Calculated properties

Formula, System, Functional, Remark, Initial-state O 1s binding-energy shift (relative to its element's mean in the defect-free film) [eV], Initial-state O 1s binding-energy shift (relative to the same atom without the defect) [eV]
am-InGaZnO4, "O atom (bonded to 3 Ga; 2.78 Å from the defect) at interstitial H (charge -1; as a hydroxyl; nearest metals Ga at 2.4 Å, Ga at 2.4 Å, Zn at 2.6 Å, Zn at 3.1 Å and Zn at 3.1 Å)", DFT (r2SCAN), "not checked against measurements; a learned potential made the glass; metals trap two of the electrons, and in HSE06 such forms are almost never as stable as charge +1; includes a lasting rearrangement of the glass; without the cell's charged background, about 0.2 eV higher per unit of positive charge; with the core hole its sign may differ", 0.52, 0.06